Computed values

| crystal | system | theory | remark | activation barrier (from the molecule's lowest state beside the bond) [eV] |
|---|---|---|---|---|
| glassy AlN | reaction Al-N + CH3OH → Al-OCH3 + H-N of one molecule with one Al-N bond, at one 1.9 Å bond picked for a low transition state, with the attacked Al bonded to 4 N, and the leaving N to 5 Al at angles of 85°, 96°, 104° and 133° to the bond | r²SCAN+rVV10 | barely checked against measurements; a learned potential made the glass; other bonds change too; probably about 0.2 eV too low, to judge by coupled cluster on molecules; the search is unsure in glasses with a metal; includes the molecule's move from another atom, where it may react more easily; next to no barrier is left with zero-point energy; the attacked bond doesn't fully break | 0.01 |